First-principles data

Formula; Symmetry; Functional; Absorption of a small sphere in water (400 to 700 nm) [μm²/μm³]; Absorption of a small sphere in water (700 to 1350 nm) [μm²/μm³]
Ca₂Cu₅Al₅; Pmmm; r²SCAN; 17; 6.9
NdPd2Ge; Pnma; r²SCAN; 16; 4.5
AgSn₄Se₅; I4/m; r2SCAN+rVV10; 9.8; 2.7
Pd₃Cu₄Au; P4/mmm; r²SCAN; 20; 4.4
LaNi₂Ga₃; Cmcm; r²SCAN; 16; 5.4
Hf2V2C3; C2/m; r²SCAN; 15; 5.1
Ca₄MgIn₃; R-3m; r²SCAN; 23; 7.4
ScGaAl; Pnma; r²SCAN; 12; 5.0